Compound  Symmetry  Case  Functional  C_Q(¹¹B) [MHz]  net unpaired spin inside the atomic Voronoi polyhedron [electrons]
cubic BN  #216  N-on-B antisite defect (NB), charge +1, spin 1/2, about C3v symmetry, nucleus: B with 4 N at 1.55 to 1.57 Å, 2.8 Å from the atom with the most spin, mean of 3 alike  HSE  -0.09  0.000